DFT results

Formula; Case; Theory; Remark; Result
the reaction Al(N(CH3)2)(dmap)* → Al(dmap)* + N(CH3)2* on Al/Cu-terminated η2-CuAl(001) (axes b < c < a); dmap: 1-dimethylamino-2-propoxide; harmonic transition-state theory on rev-vdW-DF2; this method missed its lab check on barriers; "log10 k_f(200 °C) in s⁻¹ 1.7; log10 k_f(300 °C) in s⁻¹ 3.8; log10 k_f(400 °C) in s⁻¹ 5.4; log10 k_b (s⁻¹ per site, unit coverages) at 300 °C 6.3"
reaction Al(N(CH3)2)Cl2* → Al(N(CH3)2)Cl* + Cl* on Al/Cu-terminated θ-CuAl2(101); -; harmonic transition-state theory on rev-vdW-DF2; this method missed its lab check on barriers; "log10 k_f(200 °C) in s⁻¹ 8.1; log10 k_f(300 °C) in s⁻¹ 8.9; log10 k_f(400 °C) in s⁻¹ 9.4; log10 k_b (s⁻¹ per site, unit coverages) at 300 °C 10.2; reactive sticking coefficient at 300 °C (log10) 0.0"
elementary step SiH2Cl2* → SiH2Cl* + Cl* on the Si termination of TaSi2(10-12) at 17.7 nm⁻² Ta precoverage; surface cell area 1.53 nm²; harmonic transition-state theory on optB88-vdW//rev-vdW-DF2; "the same calculation in rev-vdW-DF2 missed its lab check on clean surfaces' barriers; the surface itself rearranges; an adsorbed state may be short-lived; it may split as it lands; the layer has a lower arrangement that the search missed; further bonds break past the saddle"; "log10 k_f(200 °C) in s⁻¹ 12.7; log10 k_f(300 °C) in s⁻¹ 12.7; log10 k_f(400 °C) in s⁻¹ 12.7"
reaction Ru(dmbd)* → Ru(CH3C(CH)C(CH2)CH3)* + H* on Al/Ru-terminated RuAl(110); dmbd: 2,3-dimethylbutadiene; harmonic transition-state theory on r²SCAN+rVV10//rev-vdW-DF2; "the same calculation in rev-vdW-DF2 missed its lab check on barriers; the barrier may be too low, as DFT didn't follow the whole path; the slab's lower magnetic state isn't used"; "log10 k_f(200 °C) in s⁻¹ 6.8; log10 k_f(300 °C) in s⁻¹ 7.8; log10 k_f(400 °C) in s⁻¹ 8.5; log10 k_b (s⁻¹ per site, unit coverages) at 300 °C 5.1"
the reaction SiBr2* → SiBr* + Br* on Si-terminated NbSi2(10-12) precovered with 15.6 Si per nm²; 1.53 nm² cell; harmonic transition-state theory on optB88-vdW//rev-vdW-DF2; "the same calculation in rev-vdW-DF2 missed its lab check on clean surfaces' barriers; the surface itself rearranges; an adsorbed state may be short-lived; the layer has a lower arrangement that the search missed; the layer is metastable"; "log10 k_f(200 °C) in s⁻¹ 12.3; log10 k_f(300 °C) in s⁻¹ 12.4; log10 k_f(400 °C) in s⁻¹ 12.4"
CH2NH2* → CH2NH* + H* on the Al-terminated NiAl(100) surface; -; harmonic transition-state theory on RPBE//rev-vdW-DF2; -; "log10 k_f(200 °C) in s⁻¹ 4.3; log10 k_f(300 °C) in s⁻¹ 5.9; log10 k_f(400 °C) in s⁻¹ 7.0; log10 k_b (s⁻¹ per site, unit coverages) at 300 °C 1.7"
Ta(CH3)2(NH2)Cl2* decomposition to Ta(CH3)2Cl2* and NH2* over the N-terminated (10-11) facet of epsilon-TaN; -; harmonic transition-state theory on r²SCAN+rVV10//rev-vdW-DF2; "the same calculation in rev-vdW-DF2 missed its lab check on barriers; a bond is so stretched that an adsorbate may be little more than its pieces"; "log10 k_f(200 °C) in s⁻¹ 9.6; log10 k_f(300 °C) in s⁻¹ 10.3; log10 k_f(400 °C) in s⁻¹ 10.7"
reaction Al(N(CH3)2)(CH3O)* → Al(N(CH3)2)* + CH3O* on Al-terminated D023-ZrAl3(110); -; harmonic transition-state theory on rev-vdW-DF2; this method missed its lab check on barriers; "log10 k_f(200 °C) in s⁻¹ 4.9; log10 k_f(300 °C) in s⁻¹ 6.4; log10 k_f(400 °C) in s⁻¹ 7.4; log10 k_b (s⁻¹ per site, unit coverages) at 300 °C 7.8"
the reaction CH3C(O)2CHC(CH2)O* + O* → CH3C(O)2CC(CH2)O* + OH* on Mo(111); -; harmonic transition-state theory on optB88-vdW//rev-vdW-DF2; the same calculation in rev-vdW-DF2 missed its lab check on barriers; "log10(k_f/s⁻¹) at 200 °C, per site at unit coverages -3.9; log10(k_f/s⁻¹) at 300 °C, per site at unit coverages -0.9; log10(k_f/s⁻¹) at 400 °C, per site at unit coverages 1.2; log10 k_b (s⁻¹ per site, unit coverages) at 300 °C 3.7"
elementary step CHCF* + * → CCF* + H* on Ir(100); -; harmonic transition-state theory on optB88-vdW//rev-vdW-DF2; the same calculation in rev-vdW-DF2 missed its lab check on barriers; "log10 k_f(200 °C) in s⁻¹ 1.7; log10 k_f(300 °C) in s⁻¹ 3.7; log10 k_f(400 °C) in s⁻¹ 5.2; log10 k_b (s⁻¹ per site, unit coverages) at 300 °C 6.9; reactive sticking coefficient at 300 °C (log10) 0.0"
bond-breaking step CH3OH* → CH3* + OH* on Rh(111) with a pre-adsorbed (Cp) layer of 1.9 nm⁻²; surface cell area 1.57 nm²; harmonic transition-state theory on r²SCAN+rVV10//rev-vdW-DF2; "the same calculation in rev-vdW-DF2 missed its lab check on clean surfaces' barriers; a lower path, on which other bonds change too, may exist; the slab's lower magnetic state isn't used"; "log10 k_f(200 °C) in s⁻¹ -8.7; log10 k_f(300 °C) in s⁻¹ -5.1; log10 k_f(400 °C) in s⁻¹ -2.5; log10 k_b (s⁻¹ per site, unit coverages) at 300 °C -8.0; log₁₀ of the reaction probability per gas-surface collision at 300 °C, without blocking by the layer -15.1"
the reaction Ni(tmeda)* → Ni(CH3N(CH3)CH2CHN(CH3)CH3)* + H* on Ni/Si-terminated NiSi(010) (axes b < a < c); tmeda: tetramethylethylenediamine; harmonic transition-state theory on rev-vdW-DF2; "this method missed its lab check on barriers; the barrier may be too low, as DFT didn't follow the whole path; the barrier may be far too high, as the path may not begin at the reactant's lowest pose"; "log10 k_f(200 °C) in s⁻¹ 3.6; log10 k_f(300 °C) in s⁻¹ 5.7; log10 k_f(400 °C) in s⁻¹ 7.2; log10 k_b (s⁻¹ per site, unit coverages) at 300 °C 0.6"
CHOH* → COH* + H* on the Al-terminated Ni2Al3(10-11) surface; -; harmonic transition-state theory on optB88-vdW//rev-vdW-DF2; the same calculation in rev-vdW-DF2 missed its lab check on barriers; "log10 k_f(200 °C) in s⁻¹ -1.3; log10 k_f(300 °C) in s⁻¹ 1.3; log10 k_f(400 °C) in s⁻¹ 3.2; log10 k_b (s⁻¹ per site, unit coverages) at 300 °C -0.4"
the reaction Ru(PhEt)(chd)* + O* → Ru(cyclo[C(CH2CH2)CHCHCHCHCH])(chd)* + OH* on Ru(10-15) precovered with 5.9 O per nm²; 1.69 nm² cell, PhEt: ethylbenzene, chd: 1,3-cyclohexadiene; harmonic transition-state theory on optB88-vdW//rev-vdW-DF2; "the same calculation in rev-vdW-DF2 missed its lab check on clean surfaces' barriers; a bond is so stretched that an adsorbate may be little more than its pieces; the layer rearranges into a higher form than its reference, and a lower one may exist; the barrier may be far too high, as the path may not begin at the reactant's lowest pose; the search may have missed a lower arrangement of the layer; may be too fast, as any rise to the separated fragments isn't counted"; "log10(k_f/s⁻¹) at 200 °C, per site at unit coverages -12.1; log10(k_f/s⁻¹) at 300 °C, per site at unit coverages -7.8; log10(k_f/s⁻¹) at 400 °C, per site at unit coverages -4.8"
reaction Co(tmeda)Cl* → CoCl* + tmeda* on Co/Si-terminated CoSi(100); tmeda: tetramethylethylenediamine; harmonic transition-state theory on rev-vdW-DF2; this method missed its lab check on barriers; "log10 k_f(200 °C) in s⁻¹ 7.2; log10 k_f(300 °C) in s⁻¹ 8.4; log10 k_f(400 °C) in s⁻¹ 9.2; log10 k_b (s⁻¹ per site, unit coverages) at 300 °C 8.5"
step in which adsorbed TiCl4 and adsorbed H react to give adsorbed TiCl3 and adsorbed HCl on Si/Ti-terminated Ti5Si3(0001); -; harmonic transition-state theory on rev-vdW-DF2; "this method missed its lab check on barriers; the program warned about an electronic state; a much lower path may exist; the path's real top is probably higher; only an estimate, as no saddle converged"; "log10(k_f/s⁻¹) at 200 °C, per site at unit coverages -12.8; log10(k_f/s⁻¹) at 300 °C, per site at unit coverages -8.1; log10(k_f/s⁻¹) at 400 °C, per site at unit coverages -4.8; log10 k_b (s⁻¹ per site, unit coverages) at 300 °C 2.7"